Compound  Space group  System  Method  Theoretical band gap [eV]
TaNbIr6  P-6m2, No. 187  superlattice period 1 + 1  HSE12  0.0